With harmonic transition-state theory on optB88-vdW//rev-vdW-DF2, we obtain for I loss from adsorbed AlI₃ to give AlI₂* and I* on Al/Co-terminated CoAl(110) with 14.3 atoms/nm² of predeposited Al (lateral cell area: 0.91 nm²) (remark: the same calculation in rev-vdW-DF2 missed its lab check on clean surfaces' barriers; may be too fast, as any rise to the separated fragments isn't counted) a lg(k_fwd/s⁻¹) at 200 °C of 12.0, a lg(k_fwd/s⁻¹) at 300 °C of 12.1, a lg(k_fwd/s⁻¹) at 400 °C of 12.2 and a log10 of the reaction probability per incident gas molecule at 300 °C of 0.0.
With HISS, we obtain for F_O in sinoite (disilicon dinitride oxide) (net spin moment: 0 μB for charge +1, 1 μB for charge 0) (remark: one charge is never the lowest (negative U); one vibration describes it poorly; from an extrapolated curve; such barriers missed their lab check, and real ones can be far lower) a classical electron-capture energy barrier from the crossing of the configuration-coordinate curves, initial charge +1 of 0.15 eV, a Marcus-theory energy barrier to electron capture, initial charge +1 of 0.03 eV and a Marcus hole-capture barrier, q = 0 of 0.34 eV.
With r2SCAN meta-GGA, we obtain for C on Si's site with added H near the interface of SiO2 on Si(001) (model 3) (3.6 Å into the Si from interface 1) (remark: one site in one model; one charge is only metastable; the same calculation in HSE06 missed its lab check) a (+1/0) charge transition level above the Si VBM of -0.27 eV.
With harmonic transition-state theory on RPBE//rev-vdW-DF2, we obtain for the elementary step Al(CH₃)₃* → Al(CH₃)₂* + CH₃* on Rh(211) in the presence of 7.5 preadsorbed CH₃ per nm² (lateral cell area: 1.07 nm²) (remark: the layer rearranges into a higher form than its reference, and a lower one may exist; may be too fast, as any rise to the separated fragments isn't counted) a log10 of the reactive sticking probability at 300 °C, assuming no blocking by the layer of -33.3.
With RPBE, we obtain for a Si dangling bond (backed by two Si and one Ge) near the interface of SiO2 on Si0.75Ge0.25(110) strained to Si (0.8 Å into the Si0.75Ge0.25 from interface 2, total charge 0, reaction: Si• + H2 → Si-H + H) (remark: one path at one site in one model; the same calculation in HSE06 missed its lab check) a ΔE of reaction, isolated reactants to isolated products of 1.47 eV.
With PBEsol on HSE06 geometries, we obtain for Tc_Zr in monoclinic zirconium oxide (P2₁/c) (charge 0, spin 3/2, about C1 symmetry, nucleus: Zr with 7 O at 2.05 to 2.26 Å, 3.19 Å from the atom with the most spin) (remark: not checked against measurements) a quadrupole interaction constant eQV_zz/h for zirconium-91 of -19.4 MHz.
Calculations on the band of the bend of OH bonded to two Hf (the lower in wavenumber of 2 such; 3 modes per cell) at the reacting site before the step O-H* + O-MoO2Cl* → (O)2MoO2* + HCl (earlier: MoO2Cl2 binds at O-H and loses Cl as HCl) on HfO₂(001) (monoclinic, hydroxylated, 7.6 bridging OH/nm²) (A_cell = 1.1 nm²) with DFT (PBEsol) (remark: not checked against measurements; rough, from few k-points) yield an integrated IR absorption intensity per cell, summed over both in-plane polarisations of 800 km/mol.
With rev-vdW-DF2, we obtain for the surface reaction CH₃CH(CH₃)NCC_ads → CH₃CH(CH₃)N_ads + C2_ads at the Co/Si-terminated (110) surface of CoSi₂ (remark: not checked against measurements) a reaction energy with each species adsorbed separately of -0.35 eV.
With r2SCAN molecular dynamics, we obtain for one impact of a neutral 25 eV Ar atom on (101) face of α-cristobalite SiO₂, hydroxylated with 4.9 single silanols per nm², then loaded with 2.5 HF per nm² (at normal incidence, lateral offsets 1.30 Å from O (1.1 Å down from the top) and 0.26 Å from Si (2.1 Å down from the top), surface at 0 K) (remark: one trajectory, not a mean) an Ar projectile depth at deepest penetration (from the topmost host atom, positive downward) of 0.78 Å, a projectile–F d_min over the whole run of 2.83 Å, a projectile–H d_min over the whole run of 2.25 Å, a projectile–O d_min over the whole run of 1.81 Å, a projectile–Si d_min over the whole run of 1.64 Å and a largest kinetic energy acquired by a recoiling Si atom of the target of 2.93 eV.
Calculations on the gas-phase ion-pair formation e⁻ + InMe(NMe2) → InMe⁻ + NMe2⁺ (rearranged) + e⁻ with CCSD(T)//ωB97X-D3(BJ) (remark: not checked against measurements) yield a thermochemical onset at 0 K of 6.66 eV.
Calculations on one adsorbed Co atom on an Ni(100) substrate with RPBE yield a shortest distance to an Ni atom at the most stable adsorption site of 2.32 Å, a perpendicular height over the clean surface's highest atom, in the most favorable site of 1.50 Å, a Bader charge in the ground-state adsorption site of 0.13 e and an absolute Hirshfeld spin moment of the adatom at its most stable site of 2.17 μ_B.
With RPBE ΔSCF on r2SCAN+rVV10 geometries, we obtain for a C atom (bonded to 3 H and N, and to Ti of the surface; one of 2 alike) of intact adsorbed Ta(NMe2)5 on bare C54-TiSi2(001) (coverage 0.64 per nm²) (remark: not checked against measurements; the thin slab distorts; the surface is metastable, as it has a lower form; at best metastable, as a reacted form is lower) a C 1s BE shift (adsorbate-free surface WF added, ref. C bonded to 3 H and N in PDMAT gas) of -1.11 eV.
Calculations on the ligand transfer F* + Zn(CH3)2 → CH3* + ZnF(CH3), which hands CH3 to a top La atom (originally bonded to 9 F) on LaF3(0001) (1.33 nm² cell) with r2SCAN+rVV10 (remark: this method missed its lab check on barriers; a lower path may exist) yield an energy barrier from the adsorbed state of 1.96 eV, a transition state energy with respect to the separated reactants of 1.19 eV and a reverse reaction barrier with the products still adsorbed of 0.31 eV.
With ωB97X-D3(BJ), we obtain for the transition state of the gas-phase ligand exchange Rh(EtCp)(cod) + AlCl3 → Rh(cod)Cl + Al(EtCp)Cl2 (singlet path, step 1 of 2; cod: 1,5-cyclooctadiene) a length of the Rh–C bond that is cleaved in the reaction of 2.23 Å, a Rh-C MBO (bond broken on reaction) of 1.14, a length of the Al–Cl bond that is cleaved in the reaction of 2.15 Å, an Al-Cl MBO (bond broken on reaction) of 0.96, a r(Rh–Cl) for the bond made in the reaction of 3.31 Å and a Mayer bond order (MBO) of the Rh–Cl bond created during the reaction of 0.10.
Calculations on an As vacancy with added F near the Al₂O₃/Ga-terminated GaAs(001) interface (d = 1.7 Å into GaAs, measured from interface 1 (Al₂O₃ on the upper, cation-terminated (001) face of GaAs)) with HSE06 hybrid DFT (remark: one site in one model; the defect moves or rebonds away from this site; includes a wider rearrangement of the stack; a lower state of another sort isn't counted; not checked against measurements) yield a F dissociation energy to an interstitial site 8.4 Å into GaAs, E_F at E_V of GaAs (positive if bound) of 2.36 eV.
Calculations on cleavage of the Sc–O bond of Sc(OH)₂(H₂O)–OSi(OH)₃, a molecular model of scandium silicate, by HF together with H₃O⁺ in water (via initial addition of the incoming ligand to the metal, 1 M etchant as a preformed complex, 3 added explicit waters) with ωB97M-V/C-PCM//B3LYP-D4 (remark: this method missed its lab check; the change with temperature is unreliable; the metal has fewer neighbors than in many solids, so may react far more easily than its film; the metal may hold too few waters; ωB97M-V's barriers on metals are below measured ones; forms with a further bridge, which can be much lower, were left out) yield a log10 of the Eyring rate constant per bond (s⁻¹) at 80 °C and 1 M preassociated etchant of 5.3.
Calculations on an O atom (bonded to 2 In and 2 Zn; 3.85 Å from the defect) at an O vacancy with one H 2.7 Å away (charge -1; as H on metal; the missing O was bonded to 1 In and 2 Zn; the metals nearest to the vacant site are Zn at 1.2 Å, Zn at 1.8 Å, In at 2.3 Å, Ga at 2.9 Å and Ga at 2.9 Å) in amorphous InGaZnO4 with LAK on r2SCAN geometries (remark: such values missed their lab check; a learned potential made the glass; metals trap two of the electrons, and in HSE06 such forms are almost never as stable as charge +1) yield a NQCC C_Q for ¹⁷O of 3.30 MHz.
Calculations on the reaction Mo(HN(CH3)2)(N(CH3)2)3(NH2)* → Mo(N(CH3)2)3(NH2)* + HN(CH3)2* on Mo/N-terminated β-Mo2N(001) with r2SCAN+rVV10//rev-vdW-DF2 (remark: the same calculation in rev-vdW-DF2 missed its lab check; may include the slab's own magnetism; the barrier may be too low, as DFT didn't follow the whole path) yield an energy barrier for the surface reaction from the adsorbed initial state of 0.80 eV.
With optB88-vdW//rev-vdW-DF2, we obtain for the reaction Ni(CH2CHCH2)(Cp)* → Ni(Cp)* + CH2CHCH2* on Ni-terminated δ-Ni2Si(100) (axes b < a < c) (remark: the same calculation in rev-vdW-DF2 missed its lab check; an adsorbate's ring lies on the surface, and has nearly left its metal; the saddle is mainly another motion than the bond's breaking) an energy barrier for the surface reaction from the adsorbed initial state of 0.14 eV.
Calculations on the aqueous cleavage of the Si-H bond of Si(SiH3)3-H (a cluster model of silicon) by water (1 further explicit water, in pure water, direct path with no adduct) with r2SCAN-D4/SMD//B3LYP-D4 (remark: this method missed its lab check; the change with temperature is unreliable) yield a log10 of the pseudo-first-order Eyring rate constant per bond in s⁻¹ at 80 °C in pure water of -11.2 and a log10 of the pseudo-first-order Eyring rate constant per bond in s⁻¹ at 160 °C in pure water of -8.0.
Calculations on anatase TiO₂ (I41/amd) doped with Si on 1.56% of the Ti sites (4.6×10²⁰ cm⁻³) (periodic charge-neutral doping, pristine r2SCAN lattice constants, SOC not included) with TASK on r2SCAN geometries (remark: not checked against measurements) yield an E_v(doped) − E_v(undoped) for the lowest sublevel of the split edge of -0.033 eV, a VBM spectral weight (lowest split component) of 49 %, a change in energy with doping of the next-to-lowest level arising from valence band edge splitting of 0.076 eV and a weight of the second-lowest split VBM level in the spectral function of 46 %.
Calculations on a single W adatom on Cu(111) under 3% of biaxial compression with RPBE (remark: not checked against measurements) yield an adatom migration barrier for hopping in the most favourable direction of 0.028 eV.
With r2SCAN molecular dynamics, we obtain for the recoil ejection of H from the surface of InP(100)-(2×2), ending in P dimers with one H each (1.39 nm² slab at 0 K, outermost H with 1 bond to substrate P, launched at 3.532 eV along the outward normal, single run) a m(H) within the atomic spheres at t = 2.22 fs of 0.00 μ_B, a m(H) within the atomic spheres at t = 5.36 fs of 0.25 μ_B, a m(H) within the atomic spheres at t = 10.44 fs of 0.34 μ_B and a m(H) within the atomic spheres at t = 18.03 fs of 0.37 μ_B.
Calculations on the reaction WF6(g) + 3 chd(g) → W(s) + 3 C6H6(g) + 6 HF(g) (chd: 1,3-cyclohexadiene) with rev-vdW-DF2 (remark: this method missed its lab check, putting depositions too far uphill) yield an electronic energy of reaction of 2.19 eV, a Gibbs free energy change at 200 °C for gaseous reactants and products each at 1 bar of -1.22 eV, a Gibbs free energy change at 300 °C for gaseous reactants and products each at 1 bar of -1.88 eV and a Gibbs free energy change at 400 °C for gaseous reactants and products each at 1 bar of -2.55 eV.
With r2SCAN+rVV10//rev-vdW-DF2, we obtain for SiHF₂_ads → SiHF_ads + F_ads on silicon-terminated Mo₅Si₃(110) (remark: not checked against measurements) a reaction energy with each species adsorbed separately of 0.74 eV.
With BEEF-vdW on rev-vdW-DF2 geometries, we obtain for an ordered monolayer of the carboxylic acid C13H26O2 (R-COOH → RCOO* + ½ H2, R = dodecyl) on bare WC(0001), ending in W (1-molecule cell, 4.55 molecules/nm²) (remark: not checked against measurements) a bare-substrate work function of 5.09 eV.
Calculations on N on Sb's site in AlSb (F-43m) (charge -1, 1 unpaired electron, no free-carrier scattering, 1e20 defects/cm³) with r2SCAN + T-matrix and Boltzmann transport (remark: this method missed its lab check on dopants that give free carriers; the defect's scattering is probably a little low; leaves out scattering by the defect's spin or reorientation) yield a mean phonon-defect scattering rate τ⁻¹ at 0.5 THz from the force-constant perturbation V_K alone of 0.098 ns⁻¹, a mean phonon-defect scattering rate τ⁻¹ at 1 THz from the force-constant perturbation V_K alone of 2.3 ns⁻¹, a mean phonon-defect scattering rate τ⁻¹ at 1.5 THz from the force-constant perturbation V_K alone of 13 ns⁻¹, a mean phonon-defect scattering rate τ⁻¹ at 2 THz from the force-constant perturbation V_K alone of 38 ns⁻¹ and a mean phonon-defect scattering rate τ⁻¹ at 3 THz from the force-constant perturbation V_K alone of 55 ns⁻¹.
With r2SCAN+rVV10, we obtain for the band of the bend of CH bonded to two C and three Mo (mixed with the bend of CH bonded to two C, Mo and Pt; the 2nd highest in wavenumber of 4 such; one mode per cell) at the reacting site after the step Pt(MeCp)Me3 → Pt(MeCp)Me2* + Me* on bare Mo(110) (1.1 nm² cell) (remark: not checked against measurements; other bonds also changed, which the equation doesn't show; the product may have lower forms) an IR intensity per cell with the field normal to the surface of 0.9 km/mol.
Calculations on a threefold-coordinated Ga atom with one dangling bond and three N neighbours, near the interface between SiO₂ and the polar faces of Al₀.₂₅Ga₀.₇₅N (0.6 Å into the Al0.25Ga0.75N from interface 1, the metal face, (0001), of Al0.25Ga0.75N against SiO2, total charge 0, reaction: among the atoms of Ga• + NH3, a step that breaks N-H and forms Ga-H) with RPBE (remark: one path at one site in one model; a more direct path may be much lower; not checked against measurements) yield an apparent activation energy relative to the separated neutral dangling bond and gas-phase NH₃ of 1.24 eV.
With binary-encounter-Bethe (BEB) theory on G0W0 levels//ωB97X-D3(BJ), we obtain for gaseous RuO2Br2 (name: dibromodioxoruthenium) (remark: not checked against measurements) a peak value of the total electron ionisation cross-section Q_ion of 15.6 Å² and an electron energy at which the ionization cross section peaks of 75 eV.
Calculations on the band of the N-H stretch of hydrogen-bonded NH bonded to two Si (the higher in wavenumber of 2 such; one mode per cell) at the reacting site after the step N-H* + SiCl4 → N-SiCl3* + HCl on (0001) face of beta-Si₃N₄ carrying 6.0 NH₂ sites and 6.0 NH sites per nm² (A_cell = 1.5 nm²) with rev-vdW-DF2 (remark: such values missed their lab check in r2SCAN+rVV10; the product may have lower forms) yield a harmonic frequency of 3148 cm⁻¹.
Calculations on the etch step (*Si)GeCl3 + Cl2(g) → *SiCl + GeCl4(g) (Cl2 breaking the last Ge-Si back bond; once the site has reacted with 2 Cl2) on dimerized Si₀.₅Ge₀.₅(100)-(2×1) with all dimer atoms singly capped by chlorine (at the Ge that starts bonded to Cl at 2.18, Cl at 2.18, Cl at 2.19, Cl at 2.77 and Si at 2.53 Å, whose 2.53 Å bond breaks, 1.22 nm² cell) with r2SCAN+rVV10 (remark: not checked against measurements; includes the strain of a crowded layer; may include the relief of strain in an etched pit; one random arrangement of the alloy) yield an energy of the separated products relative to the separated reactants of -3.83 eV.